First-principles data

Compound  Space group  Theory  Result
Na<sub>2</sub>MnSnS<sub>4</sub>  C2  r2SCAN+rVV10  sulfur 3p band centre (filled states only, valence band top at zero) -2.53 eV
PbBeF<sub>4</sub>  I4<sub>1</sub>/amd  DFT (r2SCAN)  E<sub>form</sub> -3.03 eV/atom